Crystal & Symmetry & Theory & Formation energy from the elements [eV per atom] \\
\hline
LaScCo2C2 & P21 & DFT-PBEsol & -0.30 \\